Relaxed structures from a DFT study of interstitial H near the interface of pseudomorphic In0.5Ga0.5As on InP(001)

They can include metastable forms and reference structures, such as a clean host or a free molecule. Learned potentials proposed many of the starting structures, and made any amorphous part.

A periodic cell (As56Ga24HIn72P40, charge -1), relaxed in r2SCAN:
193
Lattice="11.8138 0 0 0 11.8138 0 0 0 35.5036" pbc="T T T"
As 4.363 1.569 0.757
As 10.273 1.566 0.752
As 1.523 4.336 0.755
As 7.426 4.34 0.757
As 4.363 7.475 0.758
As 10.258 7.477 0.751
As 1.518 10.249 0.751
As 7.427 10.236 0.755
In 11.805 0.002 2.206
Ga 8.85 2.949 2.227
Ga 2.948 2.957 2.238
In 5.894 5.906 2.211
In 11.8 5.913 2.188
Ga 2.934 8.864 2.228
Ga 8.838 8.851 2.24
In 5.9 11.812 2.198
As 1.596 1.464 3.68
As 7.496 1.465 3.666
As 4.292 4.446 3.687
As 10.206 4.444 3.658
As 1.586 7.37 3.662
As 7.494 7.362 3.692
As 10.197 10.35 3.669
As 4.293 10.353 3.666
Ga 8.845 0.005 5.138
In 5.91 2.967 5.146
In 11.81 2.969 5.131
In 5.857 8.839 5.146
In 11.799 8.854 5.123
Ga 2.955 0.002 5.157
Ga 2.945 5.926 5.162
Ga 8.841 5.867 5.157
As 4.316 1.481 6.612
As 10.222 1.476 6.587
As 1.584 4.44 6.614
As 7.468 4.442 6.632
As 4.321 7.339 6.641
As 10.209 7.37 6.588
As 1.579 10.336 6.592
As 7.474 10.344 6.576
Ga 8.844 2.946 8.032
Ga 2.94 8.839 8.031
Ga 8.908 8.93 8.021
In 0.035 0.044 8.068
In 5.908 0 8.089
Ga 2.977 2.986 8.084
In 11.797 5.912 8.092
In 6.109 6.116 8.243
As 7.501 1.49 9.543
As 10.21 4.393 9.533
As 4.355 4.482 9.488
As 1.591 7.39 9.543
As 4.272 10.335 9.519
As 10.27 10.392 9.519
As 1.616 1.504 9.554
As 7.803 7.704 9.878
H 8.721 8.617 10.833
Ga 2.941 0 11.001
Ga 8.871 0.006 10.994
In 11.809 2.944 11.018
In 5.872 2.968 10.986
Ga 2.953 5.872 10.974
In 11.81 8.874 11.007
Ga 8.911 5.838 11.077
In 5.812 8.914 11.077
As 4.323 1.456 12.475
As 10.223 1.464 12.491
As 1.587 4.437 12.479
As 7.484 4.401 12.498
As 4.279 7.345 12.492
As 10.271 7.37 12.513
As 1.592 10.345 12.486
As 7.502 10.37 12.491
Ga 2.957 2.948 13.903
Ga 8.86 2.94 13.936
Ga 2.947 8.856 13.93
Ga 8.87 8.862 13.909
In 5.928 0.019 13.98
In 0.031 5.91 13.996
In 5.914 5.909 13.966
In 0.002 11.81 13.973
As 1.605 1.508 15.41
As 7.512 1.515 15.446
As 4.307 4.399 15.408
As 10.218 4.399 15.417
As 1.616 7.416 15.446
As 7.513 7.417 15.41
As 4.314 10.312 15.408
As 10.213 10.308 15.421
Ga 2.965 5.899 16.849
Ga 8.861 5.904 16.837
Ga 2.956 11.811 16.835
In 0 2.949 16.911
In 5.899 2.962 16.921
In 5.908 8.86 16.906
In 11.809 8.861 16.919
Ga 8.862 11.809 16.851
As 4.36 1.375 18.337
As 10.274 1.375 18.341
As 1.543 4.526 18.337
As 7.449 4.535 18.34
As 4.372 7.282 18.339
As 10.266 7.281 18.339
As 1.544 10.438 18.335
As 7.448 10.432 18.34
In 2.949 2.949 19.892
In 8.858 2.952 19.888
In 5.908 5.907 19.945
In 11.812 5.904 19.937
In 2.952 8.858 19.887
In 8.857 8.856 19.893
In 0.001 11.81 19.941
In 5.904 11.811 19.938
P 1.466 1.498 21.399
P 7.373 1.498 21.394
P 4.433 4.405 21.395
P 10.34 4.405 21.395
P 1.467 7.405 21.393
P 7.375 7.406 21.402
P 4.433 10.312 21.395
P 10.341 10.312 21.396
In 2.948 5.905 22.849
In 8.856 11.812 22.849
In 5.902 2.951 22.892
In 11.808 2.951 22.893
In 8.857 5.904 22.853
In 5.901 8.859 22.894
In 11.81 8.857 22.892
In 2.949 11.81 22.852
P 4.418 1.467 24.348
P 10.324 1.467 24.348
P 1.477 4.437 24.347
P 7.383 4.436 24.348
P 4.417 7.374 24.348
P 10.326 7.374 24.348
P 1.476 10.343 24.348
P 7.384 10.344 24.348
In 2.946 2.951 25.823
In 8.853 2.951 25.824
In 5.9 5.905 25.824
In 11.807 5.904 25.824
In 2.946 8.858 25.824
In 8.853 8.858 25.823
In 5.9 11.812 25.824
In 11.807 11.811 25.824
P 1.467 1.475 27.297
P 7.374 1.475 27.297
P 4.423 4.429 27.297
P 10.33 4.429 27.297
P 1.467 7.382 27.297
P 7.374 7.382 27.297
P 4.423 10.336 27.297
P 10.33 10.336 27.297
In 5.898 2.951 28.775
In 11.805 2.952 28.776
In 2.944 5.905 28.775
In 8.852 5.904 28.777
In 5.897 8.859 28.776
In 11.805 8.858 28.775
In 2.945 11.812 28.777
In 8.851 11.812 28.776
P 4.415 1.483 30.247
P 10.321 1.484 30.246
P 1.472 4.422 30.247
P 7.38 4.419 30.246
P 4.412 7.391 30.246
P 10.322 7.39 30.247
P 1.472 10.327 30.246
P 7.379 10.329 30.246
In 2.943 2.953 31.747
In 5.895 5.904 31.703
In 11.803 5.906 31.709
In 8.849 8.858 31.746
In 5.897 11.812 31.709
In 11.803 11.812 31.706
In 8.85 2.951 31.75
In 2.942 8.859 31.75
P 1.46 1.453 33.195
P 7.367 1.452 33.203
P 4.425 4.453 33.198
P 10.331 4.452 33.2
P 1.458 7.36 33.202
P 7.363 7.359 33.193
P 4.425 10.359 33.2
P 10.331 10.359 33.196
In 2.942 0.003 34.709
In 5.895 2.954 34.661
In 11.805 2.953 34.657
In 2.944 5.906 34.713
In 8.843 5.906 34.707
In 5.894 8.856 34.657
In 11.797 8.861 34.66
In 8.85 11.808 34.714

A periodic cell (As56Ga24HIn72P40, charge -1), relaxed in r2SCAN:
193
Lattice="11.8138 0 0 0 11.8138 0 0 0 35.5036" pbc="T T T"
As 4.366 1.57 0.765
As 10.275 1.572 0.766
As 1.525 4.338 0.769
As 7.436 4.344 0.76
As 4.366 7.48 0.766
As 10.274 7.475 0.765
As 1.526 10.248 0.765
As 7.431 10.246 0.769
In 5.896 0.001 2.214
In 11.809 0.004 2.212
Ga 2.947 2.952 2.248
Ga 8.856 2.963 2.24
In 5.903 5.91 2.207
In 11.805 5.908 2.215
Ga 2.944 8.864 2.245
Ga 8.853 8.858 2.244
As 1.595 1.462 3.692
As 7.5 1.475 3.673
As 4.305 4.446 3.679
As 10.208 4.444 3.692
As 1.595 7.37 3.684
As 7.499 7.369 3.686
As 4.293 10.355 3.689
As 10.208 10.35 3.678
Ga 8.855 0.012 5.139
In 5.902 8.867 5.149
In 11.803 8.856 5.149
Ga 2.942 -0.001 5.178
In 0.007 2.964 5.162
In 5.9 2.956 5.151
Ga 2.952 5.905 5.158
Ga 8.855 5.91 5.168
As 4.309 1.477 6.624
As 10.224 1.458 6.6
As 1.602 4.447 6.619
As 7.494 4.425 6.623
As 4.311 7.38 6.609
As 10.209 7.385 6.612
As 1.581 10.331 6.628
As 7.485 10.378 6.587
In 5.898 0.003 8.107
Ga 8.842 2.903 8.069
Ga 2.952 2.963 8.088
In 5.877 5.883 8.095
In 11.793 5.908 8.117
Ga 2.953 8.85 8.091
Ga 8.828 8.891 8.052
In 11.802 11.809 8.112
As 10.24 4.322 9.498
As 7.41 7.472 9.48
As 1.593 1.485 9.556
As 7.473 1.486 9.572
As 4.322 4.397 9.584
H 10.373 7.269 9.647
As 1.61 7.386 9.559
As 4.299 10.336 9.559
As 10.201 10.331 9.557
Ga 9.326 6.383 10.538
Ga 2.959 0.018 11.017
Ga 8.857 0.008 11.006
Ga 2.967 5.911 11.008
In 11.793 8.842 11.041
In 11.801 2.924 11.052
In 5.981 3.022 11.121
In 5.872 8.87 11.062
As 7.654 4.569 12.379
As 4.328 1.484 12.479
As 10.198 1.456 12.513
As 1.578 4.45 12.482
As 4.325 7.34 12.518
As 1.597 10.359 12.475
As 7.49 10.357 12.496
As 10.237 7.419 12.596
Ga 2.949 2.958 13.919
Ga 8.778 2.995 13.88
In 5.974 5.821 13.926
Ga 2.949 8.858 13.916
In 5.896 0.01 13.984
In 11.804 5.885 14.013
Ga 8.832 8.878 13.974
In 11.809 11.804 13.976
As 1.591 1.511 15.415
As 7.503 1.512 15.422
As 4.305 4.409 15.408
As 10.184 4.375 15.423
As 1.599 7.416 15.423
As 7.474 7.403 15.427
As 4.296 10.305 15.419
As 10.204 10.322 15.442
Ga 2.943 0.003 16.838
Ga 2.956 5.91 16.839
Ga 8.854 5.91 16.837
Ga 8.85 0.014 16.855
In 5.892 2.953 16.908
In 11.8 2.953 16.915
In 5.891 8.856 16.92
In 11.805 8.858 16.919
As 4.354 1.376 18.339
As 1.537 4.531 18.333
As 7.438 4.531 18.335
As 4.352 7.284 18.35
As 10.262 7.281 18.342
As 1.534 10.44 18.339
As 7.438 10.437 18.34
As 10.264 1.382 18.353
In 5.898 0 19.941
In 11.806 0 19.945
In 2.944 2.955 19.889
In 8.848 2.961 19.893
In 5.901 5.906 19.942
In 11.809 5.905 19.938
In 2.941 8.863 19.895
In 8.851 8.861 19.891
P 1.462 1.502 21.401
P 7.367 1.502 21.4
P 4.428 4.407 21.4
P 10.336 4.411 21.401
P 1.46 7.407 21.402
P 7.369 7.408 21.401
P 4.428 10.316 21.402
P 10.334 10.313 21.402
In 2.945 0.002 22.855
In 8.851 0.002 22.853
In 5.897 2.954 22.896
In 11.805 2.955 22.895
In 2.945 5.908 22.853
In 8.853 5.91 22.855
In 5.899 8.861 22.895
In 11.804 8.86 22.898
P 4.416 1.47 24.355
P 10.322 1.47 24.353
P 1.474 4.44 24.354
P 7.381 4.44 24.353
P 4.416 7.377 24.354
P 10.322 7.377 24.357
P 1.474 10.347 24.354
P 7.381 10.347 24.354
In 5.899 0.001 25.829
In 11.805 0.002 25.828
In 2.945 2.955 25.829
In 8.852 2.955 25.828
In 5.899 5.908 25.828
In 11.806 5.908 25.83
In 2.945 8.862 25.828
In 8.851 8.863 25.829
P 1.467 1.478 27.305
P 7.374 1.478 27.305
P 4.424 4.432 27.305
P 10.33 4.431 27.305
P 1.467 7.385 27.305
P 7.374 7.385 27.305
P 4.423 10.338 27.305
P 10.331 10.339 27.305
In 2.945 0.002 28.783
In 8.853 0.002 28.782
In 5.899 2.955 28.782
In 11.806 2.955 28.782
In 2.946 5.909 28.782
In 8.852 5.908 28.783
In 5.899 8.862 28.782
In 11.806 8.862 28.782
P 4.417 1.487 30.256
P 10.323 1.486 30.256
P 1.476 4.424 30.255
P 7.381 4.424 30.257
P 4.416 7.393 30.256
P 10.324 7.394 30.256
P 1.474 10.33 30.257
P 7.382 10.332 30.255
In 5.9 0.002 31.715
In 11.806 0.002 31.716
In 5.899 5.908 31.716
In 11.807 5.909 31.714
In 2.946 2.956 31.757
In 8.853 2.955 31.757
In 2.946 8.862 31.757
In 8.853 8.864 31.756
P 1.463 1.456 33.208
P 7.37 1.455 33.21
P 4.429 4.455 33.211
P 10.338 4.455 33.207
P 1.463 7.361 33.21
P 7.369 7.364 33.207
P 4.429 10.362 33.208
P 10.335 10.362 33.211
In 2.946 0.002 34.718
In 8.852 0.002 34.723
In 5.9 2.955 34.669
In 11.808 2.956 34.668
In 2.945 5.908 34.723
In 8.855 5.911 34.714
In 5.899 8.863 34.668
In 11.806 8.862 34.669

A periodic cell (As56Ga24HIn72P40, charge +1), relaxed in r2SCAN:
193
Lattice="11.8138 0 0 0 11.8138 0 0 0 35.5036" pbc="T T T"
As 4.37 1.572 0.755
As 10.279 1.574 0.757
As 1.53 4.336 0.754
As 7.437 4.338 0.755
As 4.37 7.479 0.757
As 10.277 7.479 0.755
As 1.53 10.244 0.755
As 7.435 10.243 0.75
In 0 0.003 2.184
Ga 2.949 2.954 2.221
Ga 8.858 2.958 2.223
In 5.902 5.906 2.185
In 11.81 5.906 2.182
Ga 2.947 8.86 2.223
Ga 8.852 8.863 2.217
In 5.904 11.812 2.18
As 1.6 1.461 3.674
As 7.505 1.459 3.666
As 4.298 4.45 3.671
As 10.209 4.453 3.675
As 1.594 7.364 3.672
As 7.504 7.367 3.67
As 4.3 10.358 3.67
As 10.202 10.361 3.664
Ga 2.953 0.002 5.142
Ga 8.862 0.011 5.137
In 5.896 2.945 5.104
In 11.811 2.956 5.115
Ga 2.943 5.903 5.143
Ga 8.857 5.914 5.142
In 5.896 8.857 5.107
In 11.791 8.855 5.1
As 4.317 1.478 6.608
As 10.222 1.485 6.603
As 1.582 4.428 6.606
As 7.497 4.415 6.583
As 4.309 7.385 6.598
As 10.214 7.391 6.611
As 1.561 10.339 6.575
As 7.49 10.339 6.583
In 5.897 5.872 8.037
Ga 2.904 8.856 8.014
Ga 8.854 8.892 8.042
In 5.935 0.013 8.058
In 11.811 0.005 8.065
Ga 2.95 2.953 8.057
Ga 8.862 2.963 8.055
In 11.807 5.909 8.072
As 1.588 1.487 9.534
As 7.509 1.498 9.541
As 4.304 4.421 9.539
As 10.208 4.436 9.54
As 1.59 7.389 9.537
As 7.516 7.365 9.508
As 10.223 10.333 9.537
As 4.246 10.381 9.473
In 5.548 8.544 10.71
Ga 2.918 0.011 11.015
Ga 8.956 0.088 10.967
In 0.007 2.974 11.002
In 5.904 2.958 11.013
Ga 2.913 5.871 10.998
Ga 8.854 5.893 11.025
In 11.812 8.858 11.014
H 7.033 9.578 11.662
As 4.308 1.467 12.463
As 10.268 1.499 12.497
As 1.578 4.434 12.491
As 7.494 4.433 12.483
As 4.254 7.303 12.542
As 10.233 7.364 12.478
As 1.575 10.352 12.479
As 7.714 10.529 12.647
Ga 2.96 2.956 13.927
Ga 8.867 2.958 13.931
Ga 2.92 8.878 13.938
In 0.019 0.011 13.999
In 5.842 0.033 14.021
In -0.001 5.902 13.993
In 5.94 5.89 14.005
Ga 8.957 8.828 14.004
As 1.617 1.518 15.425
As 7.515 1.503 15.414
As 4.315 4.395 15.418
As 10.214 4.395 15.424
As 1.6 7.411 15.424
As 7.519 7.421 15.431
As 4.297 10.286 15.43
As 10.26 10.316 15.461
Ga 2.958 0.005 16.862
Ga 8.865 0.001 16.866
In 0.007 2.956 16.934
In 5.917 2.953 16.933
Ga 2.963 5.904 16.854
Ga 8.87 5.903 16.863
In 5.916 8.86 16.944
In 0.03 8.854 16.965
As 4.374 1.376 18.342
As 10.278 1.378 18.342
As 1.55 4.534 18.34
As 7.457 4.531 18.343
As 4.369 7.279 18.341
As 10.277 7.28 18.347
As 7.456 10.441 18.346
As 1.563 10.444 18.357
In 2.959 2.954 19.904
In 8.868 2.954 19.908
In 2.968 8.859 19.915
In 8.866 8.859 19.909
In 0.004 0.002 19.958
In 5.913 0.002 19.96
In 0.008 5.905 19.958
In 5.912 5.905 19.956
P 1.476 1.502 21.398
P 7.384 1.502 21.4
P 4.441 4.406 21.399
P 10.351 4.407 21.401
P 1.476 7.407 21.4
P 7.381 7.406 21.399
P 4.447 10.315 21.405
P 10.349 10.314 21.4
In 2.958 0.001 22.863
In 8.865 0 22.864
In 0.006 2.953 22.905
In 5.911 2.954 22.905
In 2.959 5.906 22.863
In 8.866 5.907 22.863
In 0.005 8.861 22.905
In 5.915 8.859 22.908
P 4.428 1.47 24.351
P 10.336 1.469 24.351
P 1.487 4.439 24.352
P 7.394 4.439 24.351
P 4.428 7.376 24.351
P 10.335 7.376 24.351
P 1.487 10.346 24.351
P 7.395 10.346 24.352
In 0.004 0 25.831
In 5.91 0 25.831
In 2.957 2.954 25.831
In 8.864 2.954 25.83
In 0.003 5.907 25.831
In 5.91 5.907 25.831
In 2.957 8.861 25.83
In 8.865 8.86 25.831
P 1.478 1.478 27.301
P 7.385 1.477 27.3
P 4.434 4.431 27.301
P 10.341 4.431 27.3
P 1.477 7.385 27.3
P 7.385 7.385 27.301
P 4.434 10.338 27.3
P 10.341 10.338 27.301
In 2.955 0 28.778
In 8.862 0.001 28.778
In 0.002 2.954 28.777
In 5.908 2.953 28.777
In 2.955 5.907 28.777
In 8.862 5.907 28.778
In 0.002 8.86 28.777
In 5.908 8.861 28.777
P 10.332 1.486 30.25
P 7.39 4.423 30.25
P 4.425 7.393 30.25
P 1.483 10.33 30.25
P 7.39 10.33 30.25
P 4.425 1.486 30.25
P 1.483 4.423 30.25
P 10.332 7.393 30.25
In 0 0 31.703
In 5.907 0 31.704
In 2.953 2.954 31.745
In 8.86 2.954 31.744
In 0 5.907 31.703
In 5.906 5.907 31.702
In 2.953 8.861 31.744
In 8.86 8.861 31.745
P 1.469 1.454 33.201
P 7.377 1.454 33.202
P 4.435 4.455 33.202
P 10.342 4.455 33.202
P 1.469 7.361 33.202
P 7.375 7.361 33.201
P 4.434 10.362 33.201
P 10.342 10.363 33.202
In 5.905 2.954 34.648
In 11.811 2.954 34.647
In 5.902 8.859 34.646
In 11.811 8.861 34.648
In 2.952 0 34.702
In 8.86 0.002 34.702
In 2.951 5.907 34.702
In 8.858 5.908 34.701

A periodic cell (As56Ga24HIn72P40, charge +1), relaxed in r2SCAN:
193
Lattice="11.8138 0 0 0 11.8138 0 0 0 35.5036" pbc="T T T"
As 4.384 1.577 0.758
As 10.293 1.577 0.756
As 1.544 4.34 0.76
As 7.453 4.341 0.756
As 4.391 7.482 0.751
As 10.291 7.484 0.757
As 1.547 10.248 0.756
As 7.45 10.252 0.759
In 0.015 0.008 2.183
In 5.919 0.011 2.189
Ga 2.966 2.958 2.227
Ga 8.873 2.96 2.223
In 0.009 5.912 2.186
In 5.919 5.911 2.183
Ga 2.975 8.866 2.215
Ga 8.873 8.869 2.221
As 1.616 1.462 3.677
As 7.521 1.471 3.676
As 4.322 4.453 3.675
As 10.223 4.452 3.676
As 1.628 7.366 3.659
As 7.521 7.371 3.67
As 4.318 10.362 3.675
As 10.225 10.365 3.669
Ga 2.97 0.006 5.148
Ga 8.877 0.014 5.138
In 0.014 2.958 5.117
In 5.924 2.965 5.124
Ga 2.963 5.907 5.14
Ga 8.869 5.914 5.139
In 0.039 8.876 5.085
In 5.923 8.867 5.109
As 4.338 1.48 6.607
As 10.232 1.489 6.603
As 1.608 4.428 6.601
As 7.503 4.452 6.62
As 4.315 7.409 6.595
As 10.282 7.381 6.563
As 1.594 10.348 6.603
As 7.515 10.342 6.593
Ga 8.97 8.906 7.978
In 0.005 0.014 8.074
In 5.947 0.018 8.071
Ga 2.965 2.952 8.058
Ga 8.87 2.959 8.059
In 0.021 5.9 8.07
In 5.84 5.888 8.061
Ga 2.925 8.847 8.053
As 7.726 7.236 9.375
As 1.594 1.499 9.536
As 7.509 1.505 9.544
As 10.264 4.391 9.535
As 1.587 7.395 9.546
As 10.235 10.339 9.547
As 4.261 10.39 9.493
As 4.302 4.414 9.565
H 7.098 8.221 10.359
Ga 2.923 0.039 11.008
Ga 8.864 0.02 10.981
In 0.014 2.934 11.041
In 5.91 2.953 11.037
Ga 8.958 5.831 11.042
Ga 2.916 5.892 10.991
In 0.006 8.868 11.033
In 5.548 9.165 11.348
As 10.223 1.449 12.488
As 4.318 1.464 12.489
As 1.583 4.445 12.496
As 7.506 4.442 12.485
As 10.236 7.372 12.491
As 1.592 10.36 12.489
As 7.517 10.385 12.512
As 4.254 7.304 12.551
Ga 8.867 2.95 13.931
Ga 2.955 2.956 13.932
Ga 8.858 8.838 13.947
In 0.001 0 13.998
In 5.904 0.036 14.031
In -0.001 5.905 14.005
In 5.939 5.893 14.019
Ga 2.911 8.861 13.973
As 1.602 1.514 15.42
As 7.519 1.528 15.44
As 4.307 4.396 15.423
As 10.212 4.393 15.424
As 7.508 7.42 15.442
As 4.303 10.305 15.425
As 10.207 10.302 15.417
As 1.58 7.413 15.451
Ga 2.949 0.005 16.858
In 0.003 2.954 16.936
In 5.902 2.961 16.948
Ga 2.958 5.907 16.863
Ga 8.866 5.901 16.864
In 5.901 8.868 16.946
Ga 8.863 11.812 16.86
In 11.797 8.867 16.951
As 4.362 1.374 18.345
As 10.273 1.375 18.342
As 1.545 4.532 18.343
As 7.452 4.535 18.349
As 4.364 7.282 18.347
As 1.542 10.444 18.343
As 7.452 10.443 18.346
As 10.265 7.279 18.352
In 2.954 2.955 19.908
In 8.864 2.953 19.907
In 2.952 8.864 19.907
In 8.858 8.863 19.912
In 0.002 0.004 19.959
In 5.908 0.004 19.959
In 0.005 5.908 19.959
In 5.909 5.911 19.962
P 1.472 1.503 21.402
P 7.38 1.503 21.401
P 4.439 4.408 21.401
P 10.347 4.407 21.4
P 1.473 7.41 21.401
P 7.378 7.41 21.406
P 4.439 10.315 21.4
P 10.346 10.316 21.401
In 2.957 0.003 22.864
In 8.864 0.003 22.864
In 0.004 2.957 22.907
In 5.911 2.957 22.906
In 2.957 5.91 22.864
In 8.865 5.909 22.864
In 0.003 8.864 22.906
In 5.908 8.865 22.908
P 4.429 1.471 24.352
P 10.335 1.471 24.353
P 1.487 4.442 24.353
P 7.394 4.441 24.352
P 4.428 7.378 24.353
P 10.335 7.378 24.353
P 1.487 10.348 24.352
P 7.394 10.349 24.353
In 0.005 0.004 25.831
In 5.912 0.004 25.832
In 2.959 2.957 25.831
In 8.866 2.957 25.831
In 0.005 5.911 25.832
In 5.912 5.911 25.832
In 2.958 8.864 25.832
In 8.866 8.864 25.831
P 1.481 1.48 27.302
P 7.388 1.481 27.303
P 4.438 4.434 27.302
P 10.345 4.434 27.302
P 1.481 7.387 27.302
P 7.388 7.387 27.302
P 4.438 10.341 27.302
P 10.345 10.341 27.302
In 2.961 0.004 28.779
In 8.868 0.005 28.778
In 0.007 2.958 28.778
In 5.914 2.958 28.778
In 2.961 5.911 28.779
In 8.867 5.911 28.779
In 0.007 8.865 28.777
In 5.914 8.865 28.778
P 4.433 1.489 30.251
P 10.339 1.489 30.252
P 1.491 4.426 30.251
P 7.397 4.427 30.253
P 4.432 7.396 30.252
P 10.34 7.396 30.251
P 1.49 10.333 30.252
P 7.398 10.333 30.251
In 0.009 0.005 31.705
In 5.916 0.006 31.704
In 2.963 2.958 31.745
In 8.869 2.958 31.746
In 0.009 5.912 31.704
In 5.915 5.912 31.705
In 2.963 8.865 31.746
In 8.871 8.866 31.744
P 1.48 1.458 33.203
P 7.387 1.458 33.204
P 4.446 4.458 33.204
P 10.354 4.459 33.203
P 1.48 7.364 33.204
P 7.389 7.365 33.202
P 4.447 10.366 33.203
P 10.353 10.366 33.204
In 0.012 2.96 34.649
In 0.011 8.866 34.65
In 5.922 8.868 34.647
In 2.965 0.006 34.702
In 8.871 0.006 34.703
In 5.917 2.959 34.65
In 2.963 5.911 34.704
In 8.871 5.913 34.702

A periodic cell (As56Ga24HIn72P40, charge +1), relaxed in r2SCAN:
193
Lattice="11.8138 0 0 0 11.8138 0 0 0 35.5036" pbc="T T T"
As 7.446 10.255 0.747
As 4.38 1.581 0.752
As 10.287 1.583 0.753
As 1.54 4.345 0.751
As 7.446 4.346 0.752
As 4.379 7.487 0.753
As 10.287 7.489 0.752
As 1.539 10.252 0.752
In 0.011 0.014 2.179
In 5.917 0.011 2.178
Ga 2.962 2.966 2.218
Ga 8.87 2.969 2.218
In 0.01 5.92 2.178
In 5.913 5.917 2.18
Ga 2.959 8.871 2.219
Ga 8.867 8.878 2.213
As 1.613 1.472 3.667
As 7.517 1.473 3.664
As 4.31 4.462 3.669
As 10.221 4.467 3.667
As 1.61 7.375 3.67
As 7.514 7.385 3.659
As 4.313 10.369 3.663
As 10.221 10.37 3.664
Ga 2.969 0.017 5.134
Ga 8.876 0.022 5.129
In 0.017 2.975 5.104
In 5.913 2.964 5.105
Ga 2.961 5.918 5.144
Ga 8.872 5.938 5.125
In 0.006 8.873 5.104
In 5.904 8.865 5.104
As 4.328 1.494 6.6
As 10.239 1.501 6.589
As 1.598 4.442 6.604
As 7.497 4.467 6.568
As 4.323 7.398 6.604
As 10.235 7.404 6.599
As 1.609 10.34 6.582
As 7.502 10.351 6.575
In 0.044 0.027 8.031
Ga 8.884 3.023 7.997
Ga 8.846 8.878 8.024
In 5.911 11.804 8.045
Ga 2.965 2.968 8.055
In 0.012 5.927 8.068
In 5.911 5.916 8.068
Ga 2.954 8.868 8.056
As 1.612 1.495 9.535
As 7.479 1.572 9.457
As 4.316 4.435 9.538
As 10.228 4.444 9.529
As 1.595 7.406 9.544
As 7.522 7.4 9.524
As 4.313 10.347 9.529
As 10.26 10.328 9.498
Ga 9.153 0.328 10.679
Ga 2.96 0.009 10.996
In 0.033 2.991 10.997
In 5.906 2.986 11.034
Ga 2.94 5.901 10.997
Ga 8.871 5.918 10.994
In 5.831 8.777 10.957
In 0.016 8.871 11.043
H 8.191 10.95 11.888
As 4.323 1.467 12.47
As 10.264 1.499 12.494
As 1.595 4.449 12.49
As 7.5 4.469 12.474
As 4.292 7.337 12.494
As 10.232 7.365 12.482
As 1.611 10.357 12.479
As 7.252 10.079 12.75
Ga 2.949 2.943 13.924
Ga 8.841 2.981 13.919
Ga 2.945 8.849 13.931
In 0 5.899 13.992
In 5.893 5.889 13.996
Ga 8.89 8.738 14.038
In 0.013 11.782 13.985
In 5.824 0.049 14.082
As 1.593 1.498 15.414
As 7.522 1.515 15.419
As 4.297 4.379 15.422
As 10.213 4.385 15.419
As 1.597 7.409 15.422
As 10.211 10.293 15.423
As 7.487 7.35 15.484
As 4.269 10.28 15.457
In 5.903 2.945 16.937
In 11.812 2.94 16.93
Ga 2.948 5.895 16.855
Ga 8.859 5.858 16.892
In 0 8.849 16.939
Ga 2.924 11.802 16.875
Ga 8.859 11.804 16.86
In 5.897 8.85 16.957
As 4.357 1.362 18.338
As 10.27 1.364 18.341
As 1.538 4.521 18.339
As 4.354 7.264 18.349
As 10.268 7.267 18.344
As 7.449 10.433 18.344
As 7.443 4.501 18.367
As 1.528 10.426 18.36
In 2.951 2.945 19.904
In 8.861 2.929 19.921
In 2.949 8.848 19.913
In 8.859 8.849 19.906
In -0.001 5.897 19.957
In 5.901 5.896 19.964
In 5.9 11.806 19.957
In 11.803 11.806 19.966
P 1.467 1.494 21.399
P 7.371 1.484 21.407
P 4.431 4.395 21.403
P 10.343 4.396 21.401
P 1.466 7.396 21.404
P 7.374 7.4 21.4
P 4.434 10.304 21.4
P 10.336 10.303 21.404
In 0 2.947 22.907
In 5.904 2.946 22.907
In 2.951 5.899 22.866
In 8.86 5.899 22.862
In 5.905 8.854 22.906
In 11.812 8.853 22.907
In 2.951 11.808 22.862
In 8.856 11.802 22.87
P 4.421 1.462 24.352
P 10.329 1.463 24.351
P 1.481 4.432 24.354
P 7.388 4.433 24.35
P 4.423 7.37 24.351
P 10.328 7.369 24.352
P 1.481 10.34 24.35
P 7.386 10.336 24.356
In 2.954 2.95 25.832
In 8.861 2.95 25.829
In 0 5.904 25.832
In 5.907 5.904 25.831
In 2.954 8.857 25.83
In 8.861 8.855 25.832
In 0 11.811 25.831
In 5.906 11.81 25.833
P 1.475 1.474 27.301
P 7.382 1.475 27.3
P 4.432 4.428 27.3
P 10.338 4.428 27.3
P 1.475 7.382 27.3
P 7.382 7.38 27.301
P 4.431 10.335 27.301
P 10.339 10.335 27.3
In 2.955 0 28.778
In 8.863 0.001 28.776
In 0.002 2.954 28.776
In 5.909 2.954 28.776
In 2.956 5.908 28.776
In 8.863 5.907 28.778
In 0.002 8.861 28.776
In 5.909 8.861 28.776
P 4.426 1.487 30.249
P 10.333 1.487 30.249
P 1.484 4.424 30.249
P 7.391 4.424 30.249
P 4.426 7.394 30.249
P 10.333 7.394 30.249
P 1.484 10.331 30.249
P 7.391 10.331 30.248
In 0.004 0.005 31.701
In 5.911 0.004 31.701
In 2.958 2.958 31.743
In 8.865 2.959 31.742
In 0.004 5.912 31.701
In 5.911 5.911 31.701
In 2.957 8.865 31.743
In 8.864 8.865 31.743
P 1.475 1.458 33.2
P 7.381 1.46 33.198
P 4.44 4.46 33.199
P 10.347 4.46 33.199
P 1.474 7.366 33.2
P 7.381 7.366 33.199
P 4.44 10.367 33.199
P 10.347 10.367 33.199
In 0.006 2.962 34.645
In 5.913 2.962 34.645
In 0.006 8.869 34.645
In 5.912 8.868 34.645
In 2.96 0.008 34.699
In 8.868 0.012 34.697
In 2.96 5.915 34.699
In 8.867 5.916 34.699
